First-principles data

Ir(111), with a quarter layer of O in fcc hollows (2×2), surface Ir atom (bonded to 9 Ir, and to Cl of the adsorbate; 1.2 Å below the adsorbate-free surface's top heavy atom; one of 3 alike) beside reacted TaCl5 (split into Cl4Ta (on Ir and O) and Cl (on Ir)), coverage 0.98 per nm² by PBEsol ΔSCF on r2SCAN+rVV10 geometries (remark: its lab check passed, but had no case like this; other products may be lower) → Ir 4f7/2 BE (vs. EF, one-point calibration to experiment) 60.54 eV, Ir 4f7/2 binding energy shift relative to the substrate peak -0.27 eV